Formula, Case, Theory, Remark, Result
decomposition of surface-bound CH₂CHCHCH₂O to surface-bound CH₂CHCHCHO and hydrogen adatom on Ir(211), -, r2SCAN+rVV10//rev-vdW-DF2, the same calculation in rev-vdW-DF2 missed its lab check, activation barrier from the adsorbed reactant 0.69 eV
decomposition of surface-bound CH₃C(N)NC(CH₂)O to surface-bound CH₃C(N)NCCH₂ and oxygen adatom on Cu(111), -, optB88-vdW//rev-vdW-DF2, the same calculation in rev-vdW-DF2 missed its lab check, activation barrier from the adsorbed reactant 1.36 eV
SiF₃I* decomposition to SiF₃* + I* on the Si termination of C49-TiSi₂(021) in the a < c < b cell setting, -, RPBE//rev-vdW-DF2, "the reactant is unbound in this method, so this means little", activation barrier from the adsorbed reactant 0.61 eV
the reaction SiH2Cl2* → SiH2Cl* + Cl* on Si-terminated PtSi(011) (axes b < a < c), -, r2SCAN+rVV10//rev-vdW-DF2, the same calculation in rev-vdW-DF2 missed its lab check, activation barrier from the adsorbed reactant 0.42 eV; energy of the transition state relative to the gas-phase reactant 0.01 eV
the reaction CHNC* → CH* + CN* on Mo(111), -, optB88-vdW//rev-vdW-DF2, the same calculation in rev-vdW-DF2 missed its lab check, activation barrier from the adsorbed reactant 0.70 eV
CH₃I(ads) → CH₃(ads) + I(ads) on RhAl(110) with mixed Al/Rh termination, -, rev-vdW-DF2, this method missed its lab check, activation barrier from the adsorbed reactant 0.69 eV; energy of the transition state relative to the gas-phase reactant -0.23 eV
decomposition of surface-bound RhH(PF₃) to surface-bound Rh(PF₃) and hydrogen adatom on Rh(111), -, rev-vdW-DF2, this method missed its lab check; a ligand is bound by another atom than usual, activation barrier from the adsorbed reactant 0.22 eV
decomposition of surface-bound CH₃C(CH)OH to surface-bound CH₂C(CH)OH and hydrogen adatom on Ru(101̄1), -, RPBE//rev-vdW-DF2, -, activation barrier from the adsorbed reactant 0.76 eV
transfer of one CH₃CH(CH₂)CH₃ ligand from adsorbed Al(CH₃CH(CH₂)CH₃)2(Me-amd) to the Al/Ir-terminated IrAl(110) surface to leave adsorbed Al(CH₃CH(CH₂)CH₃)(Me-amd), "Me-amd: N,N'-dimethylacetamidinate", rev-vdW-DF2, this method missed its lab check, activation barrier from the adsorbed reactant 0.25 eV; energy of the transition state relative to the gas-phase reactant -2.08 eV
splitting of chemisorbed SiClI₃ into adsorbed SiI₃ and a chlorine adatom on Si-terminated NbSi₂(101̄2), -, r2SCAN+rVV10//rev-vdW-DF2, "the same calculation in rev-vdW-DF2 missed its lab check; the path may rise further; only an estimate, as no saddle converged", activation barrier from the adsorbed reactant 0.17 eV; energy of the transition state relative to the gas-phase reactant -0.64 eV
reaction Ta(NH2)(Cp)* → Ta(Cp)* + NH2* on N-terminated ε-TaN(10-11), -, r2SCAN+rVV10//rev-vdW-DF2, the same calculation in rev-vdW-DF2 missed its lab check, activation barrier from the adsorbed reactant 0.61 eV
elementary step CH* → C* + H* on TiN(100) (N/Ti-terminated), -, RPBE//rev-vdW-DF2, -, activation barrier from the adsorbed reactant 1.51 eV